{"formula": "tetragonal HfCo2RuB", "sg": "P4/mmm", "xc": "DFT (r2SCAN)", "real part ε_1 of the complex permittivity for 633 nm light": 16, "Im(ε) at 633 nm": 20}
{"formula": "CaNi2Al9", "sg": "I41/amd", "xc": "DFT (r2SCAN)", "real part ε_1 of the complex permittivity for 633 nm light": -12, "Im(ε) at 633 nm": 28}
{"formula": "orthorhombic TaV5Mo6", "sg": "Immm", "xc": "DFT (r2SCAN)", "real part ε_1 of the complex permittivity for 633 nm light": -0.69, "Im(ε) at 633 nm": 27}
{"formula": "orthorhombic WNi6Ir", "sg": "Fmmm", "xc": "DFT (r2SCAN)", "real part ε_1 of the complex permittivity for 633 nm light": -9.0, "Im(ε) at 633 nm": 33}
{"formula": "La4Ni3Ir", "sg": "Pmm2", "xc": "DFT (r2SCAN)", "real part ε_1 of the complex permittivity for 633 nm light": -0.47, "Im(ε) at 633 nm": 24}
{"formula": "trigonal La2AgAuSn2", "sg": "P3m1", "xc": "DFT (r2SCAN)", "real part ε_1 of the complex permittivity for 633 nm light": -4.4, "Im(ε) at 633 nm": 24}
{"formula": "hexagonal Ta3B2S", "sg": "P6_3/mmc", "xc": "DFT (r2SCAN)", "real part ε_1 of the complex permittivity for 633 nm light": 2.1, "Im(ε) at 633 nm": 19}
{"formula": "Sc2PdAl", "sg": "P4/mmm", "xc": "DFT (r2SCAN)", "real part ε_1 of the complex permittivity for 633 nm light": -1.2, "Im(ε) at 633 nm": 14}
{"formula": "Mg6AgZn5", "sg": "Cmmm", "xc": "DFT (r2SCAN)", "real part ε_1 of the complex permittivity for 633 nm light": -30, "Im(ε) at 633 nm": 10}
{"formula": "orthorhombic La2InSe", "sg": "Cmcm", "xc": "r²SCAN+rVV10", "real part ε_1 of the complex permittivity for 633 nm light": -0.05, "Im(ε) at 633 nm": 11}
{"formula": "cubic Ti3AgN", "sg": "Pm-3m", "xc": "DFT (r2SCAN)", "real part ε_1 of the complex permittivity for 633 nm light": 5.2, "Im(ε) at 633 nm": 23}
{"formula": "hexagonal Ca3AgGa3Sn2", "sg": "P-62m", "xc": "DFT (r2SCAN)", "real part ε_1 of the complex permittivity for 633 nm light": -9.4, "Im(ε) at 633 nm": 33}